Computed values

SiBC2 [P-4m2] by r2SCAN -> E_form 0.2 eV atom⁻¹
Tl3PbZrTe4I [C2/c, No. 15] by r²SCAN+rVV10 -> E_form -0.6 eV atom⁻¹
Zn2AsBr [I-42d, No. 122] by r²SCAN+rVV10 -> E_form -0.5 eV atom⁻¹
Ca2RuPdH6 [Fm-3m, No. 225] by r2SCAN -> E_form -0.6 eV atom⁻¹